r²SCAN+rVV10 gives H-terminated Si(111) (one H per top Si atom) with 3.5 HF per nm² adsorbed (1.15 nm² cell) (remark: a rebuilt layer, which a real surface needn't reach; from a provisional projection) a bond-averaged H-Si ICOHP for added H atoms with Si coordination number 1 of -6.17 eV and an average H–Si ICOBI of added H atoms coordinated to 1 Si of 0.93.